DFT results

Within r2SCAN on HSE06 geometries, N on O's site next to N on O's site in HfO2 (space group Pca21) (charge -1, spin 1/2, on the O site with 3 Hf at a mean 2.10 Å and the O site with 4 Hf at a mean 2.18 Å, about C1 symmetry, nucleus: O with 3 Hf at 2.05 to 2.13 Å, 2.81 Å from the atom with the most spin) (remark: this charge is never the stable one; the electron may be partly the host's own; in a test radical the isotropic part was over 25% off the all-electron value) is found to have an isotropic hyperfine parameter a for ¹⁷O of -10.3 MHz and an axial component of the ¹⁷O hyperfine tensor, (A∥ − A_iso)/2 of -4.31 MHz.
Within rev-vdW-DF2, the reaction Al(CH3CH(CH2)CH3)F2* → Al(CH3CH(CH2)CH3)F* + F* on Al-terminated Ni2Al3(10-11) is found to have a length of the breaking Al-F bond in the transition state of 3.02 angstrom, an imaginary frequency of the transition state (magnitude, rigid slab) of 48 cm⁻¹, a q_Bader(ads) at the TS of -1.58 e and a ΔZPE‡ (forward) of -0.03 eV.